wurtzite AlN, Cl dopant on a N site, M_tot = 0 μ_B at q = 0, M_tot = 1 μ_B at q = -1
functional: hybrid DFT (HSE06)
remark: such values missed their lab check
photoluminescence linewidth at 0 K for recombination of a valence-band hole with the defect in charge state -1: 0.53 eV